{"formula": "interstitial carbon just below the silicon-terminated (111) surface of CoSi2", "case": "C coverage of 2.0 atoms/nm², most favorable site 2.58 to 5.16 Å beneath the surface", "xc": "rev-vdW-DF2", "remark": "this method missed its lab check on pure metals; the thin clean slab is slightly more stable with its upper planes slid; a whole plane shifted sideways, so it may depend on the slab's size; metastable, as a structure with a displaced host atom lies lower", "C absorption energy relative to CH4(g) − 2 H2(g) (negative if exothermic) [eV]": 3.74, "relative energy vs. surface C [eV]": 0.50}
{"formula": "amorphous mixed oxide of indium, gallium and zinc in the atomic proportions 2:1:1", "case": "Zn atom (bonded to 4 O at 1.89 to 2.05 Å), undefected host, quenched structure no. 3", "xc": "r2SCAN with semicore states", "remark": "such values missed their lab check; a learned potential made the glass", "C_Q(⁶⁷Zn) [MHz]": -11.7}
{"formula": "bare non-crystalline InGaZnO4", "case": "C atom (bonded to 3 H and Al; C-Al 2.03 Å) of intact adsorbed AlMe3, at a coverage of 0.86/nm²", "xc": "r2SCAN ΔSCF on r2SCAN+rVV10 geometries", "remark": "its lab check passed, but had no case like this; one small patch, and a learned potential made the glass; at best metastable, as a reacted form is lower", "C 1s binding energy (referenced to the vacuum level of the adsorbate-free surface, calibrated to one measured line) [eV]": 289.61}
{"formula": "a-In-Zn-O (cation ratio In:Zn = 1:5)", "case": "12 O atoms (those within 4 Å of the defect) at an O vacancy (charge +2; the missing O was bonded to 4 Zn; nearest metals Zn at 1.9 Å, Zn at 2.0 Å, Zn at 2.1 Å, Zn at 2.5 Å and Zn at 2.9 Å)", "xc": "r²SCAN", "remark": "not checked against measurements; a learned potential made the glass; without the cell's charged background, about 0.2 eV higher per unit of positive charge", "average initial-state O 1s core-level binding energy shift relative to the same atoms in the defect-free structure [eV]": 0.03}